Computed values

Within r²SCAN+SOC, triclinic Al<sub>2</sub>Zn<sub>3</sub>CdAg<sub>2</sub>S<sub>8</sub> (space group P1, no. 1) (remark: doubtful: it includes the strain energy of another functional's geometry) is found to have a ΔE<sub>f</sub> of -0.93 eV/atom.
TaMoAu (space group Cmmm) was studied in PBEsol, where its ΔE<sub>f</sub> equals -0.06 eV/atom.
Within LDA, monoclinic Pb<sub>5</sub>C<sub>4</sub>Ge (space group Cm, no. 8) is found to have a ΔE<sub>f</sub> of 1.26 eV/atom.
cubic AgNiHf<sub>2</sub> (space group Fm-3m, no. 225) was studied in HSE06 (remark: doubtful: it includes the strain energy of another functional's geometry), where its ΔE<sub>f</sub> equals 0.01 eV/atom.
Ti2Ge (space group I4/mmm) was studied in HSE06, where its ΔE<sub>f</sub> equals -0.53 eV/atom.
Within SCAN, TiTe3 (space group P4/mmm) is found to have a ΔE<sub>f</sub> of -0.19 eV/atom.
orthorhombic ZnSiSbAs (space group I2<sub>1</sub>2<sub>1</sub>2<sub>1</sub>, no. 24) was studied in r²SCAN, where its ΔE<sub>f</sub> equals -0.12 eV/atom.
Within HSE06+D3(BJ), triclinic Au<sub>4</sub>Se<sub>4</sub>Br<sub>3</sub>Cl (space group P1, no. 1) is found to have a ΔE<sub>f</sub> of -0.16 eV/atom.
trigonal Al<sub>3</sub>Ti<sub>3</sub>Si<sub>2</sub>C<sub>4</sub> (space group P-3m1, no. 164) was studied in r²SCAN+SOC, where its ΔE<sub>f</sub> equals -0.38 eV/atom.
Within HSE06, monoclinic ZrHfY<sub>4</sub>N<sub>6</sub> (space group C2/m, no. 12) is found to have a ΔE<sub>f</sub> of -1.84 eV/atom.
cubic In<sub>2</sub>La (space group Fd-3m, no. 227) was studied in AM05, where its ΔE<sub>f</sub> equals -0.54 eV/atom.
cubic VTl<sub>3</sub>Se<sub>4</sub> (space group I-43m, no. 217) was studied in LDA, where its ΔE<sub>f</sub> equals -0.47 eV/atom.
BaZnO2 (space group Cmcm) was studied in WC (remark: doubtful: it includes the strain energy of another functional's geometry), where its ΔE<sub>f</sub> equals -2.08 eV/atom.
Within r²SCAN+SOC, cubic Zn<sub>2</sub>PtSc (space group Fm-3m, no. 225) is found to have a ΔE<sub>f</sub> of -0.72 eV/atom.
Within AM05, rhombohedral Hg<sub>2</sub>Cd<sub>2</sub>MgTe<sub>5</sub> (space group R3m, no. 160) is found to have a ΔE<sub>f</sub> of -0.39 eV/atom.
cubic HgMnIn<sub>2</sub>F<sub>6</sub> (space group Fm-3m, no. 225) was studied in r²SCAN, where its ΔE<sub>f</sub> equals -2.02 eV/atom.